Calculations on CaVO₃ [Pnma] with r²SCAN yield a shear modulus of 43 GPa and a tensile modulus of 111 GPa.
With r²SCAN+rVV10, we obtain for HgAu₂SnTe₄ [Pc] a shear modulus of 7 GPa and a tensile modulus of 19 GPa.
With r²SCAN, we obtain for Eu₂BeZnSi₂ [Pmmn] a shear modulus of 52.6 GPa and a tensile modulus of 123 GPa.
Calculations on MgNiSi [Cmcm] with r²SCAN yield a shear modulus of 80 GPa and a tensile modulus of 200 GPa.
Calculations on K₂HgBr₄ [Fd-3m] with r²SCAN+rVV10 yield a shear modulus of 3 GPa and a tensile modulus of 10 GPa.
Calculations on Sc₂OsCu [Fm-3m] with r²SCAN yield a shear modulus of 56 GPa and a tensile modulus of 147 GPa.
With r²SCAN, we obtain for ordered Na₀.₂₅Li₀.₇₅F [R-3m] a shear modulus of 45.7 GPa and a tensile modulus of 112 GPa.
With r²SCAN, we obtain for MgTa₂Si₂ [P4/mbm] a shear modulus of 98 GPa and a tensile modulus of 244 GPa.